First-principles data

Compound; Theory; Remark; Result
Fm-3m lithium hydride (100) on top of P63/m praseodymium bromide (10-11); r²SCAN+rVV10; -; "interface separation energy 0.15 J m-2; d_min (film–substrate) 2.89 Å; interfacial dipole 0.05 eV"
R-3m PtCoO2(01-12) on top of P-3m1 tantalum hemicarbide (01-11); r²SCAN+rVV10; -; "interface separation energy 3.19 J m-2; d_min (film–substrate) 2.00 Å; contact potential difference (CPD) 0.42 eV"
Au2Pb on c-BN(001); r²SCAN with HSE06 band edges; this method failed its lab check; "n-type barrier height 4.07 eV; p-type barrier height 1.71 eV"
Fm-3m calcium fluoride (110) on top of Pa-3 SrN2O6(110); r²SCAN+rVV10; -; "interface separation energy 0.51 J m-2; d_min (film–substrate) 2.28 Å; interfacial dipole -1.30 eV"
InP/In0.8125Ga0.1875As0.6875P0.3125 on InAs0.0625P0.9375(001); HSE06 + spin-orbit coupling; -; "barrier height for electrons going from InP to In0.8125Ga0.1875As0.6875P0.3125 -0.279 eV; barrier height for holes going from InP to In0.8125Ga0.1875As0.6875P0.3125 -0.357 eV; theoretical bandgap of InP 1.362 eV; theoretical bandgap of In0.8125Ga0.1875As0.6875P0.3125 0.726 eV"
crystalline W3Ta on top of a-ZrO2, with 7 interfacial O atoms per nm²; r²SCAN with HSE06 band edges; "a learned potential made the glass; doubtful"; p-type barrier height 3.614 eV
niobium disilicide/SiGe(001) interface; r2SCAN meta-GGA; -; energy per unit interface area 1.56 J m-2
Zr2Ni/O-terminated diamond(111) interface; r2SCAN meta-GGA; -; energy per unit interface area -4.70 J m-2